DFT results

Ba3CaRu2O9 (P63/mmc), F substituting for O (next to 1 Ru), 1 in 18 by PBEsol (remark: not the ground state) → unit cell dimension a 5.859 angstrom, lattice parameter c 14.35 angstrom, mean separation between the doped site and its nearest neighbour (NN) 2.081 angstrom, relative change in volume per atom 0.670 %
SrTl2SnCl6 (No. 146), neutral strontium antisite on the thallium site (site 2 of 2), 30-atom cell, chemical potentials of the pure elements by LDA (remark: doubtful: it includes the strain energy of another functional's geometry) → E_form -2.79 eV